Simulation summary

harmonic transition-state theory on optB88-vdW//rev-vdW-DF2 predicts that the reaction CO* → C* + O* on Ru(0001) precovered with 5.9 CO per nm² (1.02 nm² cell) (remark: the same calculation in rev-vdW-DF2 missed its lab check on clean surfaces' barriers; any barrier to entering the layer is left out) has a log10 of the unblocked reaction probability per gas-surface encounter at 300 °C (no blocking by the layer) of -5.8.

harmonic transition-state theory on r2SCAN+rVV10//rev-vdW-DF2 gives Mo(C6H6)2* → Mo(C6H6)* + C6H6* on Mo(110) with 1.1 C6H6/nm² preadsorbed (1.75 nm² cell) (remark: the same calculation in rev-vdW-DF2 missed its lab check on clean surfaces' barriers; the barrier may be too high, as the path starts above the reactants' lowest state; a lower path, on which other bonds change too, may exist; the path may rise further; any barrier to entering the layer is left out; only an estimate, as no saddle converged; may be too fast, as any rise to the separated fragments isn't counted) a log10 of the unblocked reaction probability per gas-surface encounter at 300 °C (no blocking by the layer) of -0.1.